Formula  Case  Theory  Remark  ⁷¹Ga quadrupole coupling constant (C_Q) [MHz]
low-density amorphous InGaZnO4 (5.24 g/cm³)  Ga atom (bonded to 4 O; 3.50 Å from the defect) at an O vacancy (charge +2; the missing O was bonded to 1 In and 2 Ga; nearest metals Ga at 1.9 Å, Ga at 2.2 Å, In at 2.7 Å, Ga at 3.2 Å and Zn at 3.5 Å)  LAK on r2SCAN geometries  such values missed their lab check; a learned potential made the glass; the sign means little, as η is near 1  -26.3